Computed values

K8SnSb4 (Fd-3m, cubic); r2SCAN+rVV10; average vibrational frequency of the potassium atoms: 101 cm^-1; average vibrational frequency of the tin atoms: 115 cm^-1; average vibrational frequency of the antimony atoms: 83 cm^-1
KLaGeSe4 (P2_1, monoclinic); r2SCAN and r2SCAN+rVV10; largest electro-optic tensor element r_ij: 3.79 pm/V; (n³r)_max: 52.8 pm/V; maximum electro-optic figure of merit n³r/ε (ε along the field): 4.09 pm/V
AlRhO3 (P6_3/mmc, hexagonal), hole-type charge carriers; r2SCAN + SOC (remark: The holes are so heavy that they may hop rather than move in bands, which the calculation assumes); thermoelectric power at 300 K and a carrier density of 1e+18 cm⁻³: 830 μV K⁻¹; thermoelectric power at 300 K and a carrier density of 1e+19 cm⁻³: 632 μV K⁻¹; thermoelectric power at 300 K and a carrier density of 1e+20 cm⁻³: 434 μV K⁻¹; thermoelectric power at 300 K and a carrier density of 1e+21 cm⁻³: 237 μV K⁻¹
NiMn2Ti3(PO4)6 (R3, rhombohedral); r2SCAN+U; maximum phonon wavenumber: 1286 cm^-1; frequency of the highest longitudinal optical (LO) mode at the Γ point: 1285 cm^-1; first moment of the normalized phonon density of states: 488 cm^-1; T_D derived from the average phonon frequency: 937 K; largest phonon band gap: 208 cm^-1; ZPE: 90.8 meV atom⁻¹
CaV3O5 (P21/m); r2SCAN+U; distance to the convex hull: 16 meV atom⁻¹; volumetric mass density: 4.77 g/cm³
SnTe2Se6 (C2/m), at 300 K; r2SCAN+rVV10; frequency at 50% cumulative lattice thermal conductivity: 32 cm^-1; frequency at 90% cumulative lattice thermal conductivity: 82 cm^-1
tetragonal lanthanum vanadate (I4_1/amd, tetragonal); r²SCAN; static ε_r: 12.0
LiBeSb (P6_3mc, hexagonal); r²SCAN; average vibrational frequency of the lithium atoms: 267 cm^-1; average vibrational frequency of the beryllium atoms: 409 cm^-1; average vibrational frequency of the antimony atoms: 122 cm^-1
Na2CoGeO4 (Pmn21), at 300 K; r2SCAN+U; median mean free path of heat-carrying phonons: 46 nm; median group velocity v_g of the heat carriers: 2.7 km s⁻¹; median lifetime of heat-carrying phonons: 15 ps
ZnMnTe2 (P-4m2, tetragonal); r2SCAN+rVV10; average on-site harmonic force constant for zinc: 82 N/m; average on-site harmonic force constant for manganese: 97 N/m; average on-site harmonic force constant for tellurium: 114 N/m
Nb5Ge (Cmmm, orthorhombic); r²SCAN; plasma energy ħω_p along a: 3.2 eV; ω_p (E ∥ b): 3.5 eV; c-axis plasma frequency: 4.4 eV
BaSrMgSi2O7 (P2_1, monoclinic), conduction electrons; r2SCAN + SOC; thermoelectric power at 300 K and a carrier density of 1e+18 cm⁻³: -395 μV K⁻¹; thermoelectric power at 300 K and a carrier density of 1e+19 cm⁻³: -205 μV K⁻¹; thermoelectric power at 300 K and a carrier density of 1e+20 cm⁻³: -64 μV K⁻¹
InGeAsS (P3m1, trigonal), evaluated at temperature T = 600 K; r2SCAN+rVV10; wavenumber below which modes carry 50% of the heat in a polycrystal with 100 nm grains: 66 cm^-1; wavenumber below which modes carry 90% of the heat in a polycrystal with 100 nm grains: 111 cm^-1
NiTi4(PO4)6 (R-3, rhombohedral), evaluated at temperature T = 600 K; r2SCAN+U; wavenumber below which modes carry 50% of the heat in a polycrystal with 100 nm grains: 74 cm^-1; wavenumber below which modes carry 90% of the heat in a polycrystal with 100 nm grains: 378 cm^-1
Hg3(BO3)2 (mercury(II) orthoborate) (R-3c, rhombohedral); r2SCAN+rVV10; 298 K rms displacement ⟨u_c²⟩^(1/2) of mercury atoms: 0.133 Å; u_rms of Hg perpendicular to c at 298 K: 0.104 Å; 298 K rms displacement ⟨u_c²⟩^(1/2) of boron atoms: 0.120 Å; u_rms of B perpendicular to c at 298 K: 0.099 Å; 298 K rms displacement ⟨u_c²⟩^(1/2) of oxygen atoms: 0.157 Å; u_rms of O perpendicular to c at 298 K: 0.104 Å
chalcopyrite copper gallium telluride, evaluated at temperature T = 600 K; r2SCAN+rVV10; median mean free path of heat-carrying phonons: 89 nm; median group velocity v_g of the heat carriers: 2.1 km s⁻¹; median lifetime of heat-carrying phonons: 42 ps
MgPd6Bi (P4/mmm, tetragonal); r²SCAN; bulk resistivity at room temperature: 19.0 uOhm cm
CaGd2O4 (Pnma, orthorhombic), evaluated at temperature T = 300 K; r²SCAN; wavenumber below which modes carry 50% of the heat in a polycrystal with 100 nm grains: 78 cm^-1; wavenumber below which modes carry 90% of the heat in a polycrystal with 100 nm grains: 230 cm^-1
LaAu2O4 (C2/c); r²SCAN; vibrational contribution to the free energy at 50 K: 52 meV atom⁻¹; vibrational contribution to the free energy at 100 K: 49 meV atom⁻¹; vibrational contribution to the free energy at 200 K: 35 meV atom⁻¹; vibrational contribution to the free energy at 298 K: 13 meV atom⁻¹; vibrational contribution to the free energy at 600 K: -94 meV atom⁻¹; vibrational contribution to the free energy at 1000 K: -294 meV atom⁻¹
CdBeSe2 (Cm, monoclinic), evaluated at temperature T = 300 K; r²SCAN; cubic anharmonic force as a percentage of the harmonic force at classical thermal displacements: 20; percentage contribution of four-phonon processes to the scattering of heat-carrying phonons: 13; percentage contribution of tunneling to thermal conductivity: 1
Ag2PtF8 (C2/m, monoclinic); r²SCAN (remark: without LO-TO splitting); highest Γ-point phonon frequency: 586 cm^-1
HfNF (P2_1/c, monoclinic), evaluated at temperature T = 300 K; r²SCAN; median group velocity of heat-carrying phonons along the direction of lowest thermal conductivity: 2.5 km s⁻¹; median heat-carrier lifetime in the least thermally conductive direction: 7.5 ps
C12H6N4O2Zn (Pc, monoclinic); r2SCAN+rVV10 and r2SCAN; hole polaron coupling constant (Froehlich alpha): 1.86; polaron binding energy for holes: 74 meV; average LO phonon energy: 39 meV
MnVF4 (P21/c), at 300 K; r2SCAN+U; wavenumber below which modes carry 50% of the heat in a polycrystal with 100 nm grains: 87 cm^-1; wavenumber below which modes carry 90% of the heat in a polycrystal with 100 nm grains: 206 cm^-1